DFT results

MgCoIn (Pmmm) was studied in r²SCAN, where its relative change in magnetic moment per unit volumetric strain, (dM/M)/(dV/V) equals 1.34 and its bulk modulus of elasticity equals 69.7 GPa. Within HSE06, La3GaTe2 (Fddd) is found to have a calculated fundamental gap including spin–orbit effects of 0.00 eV.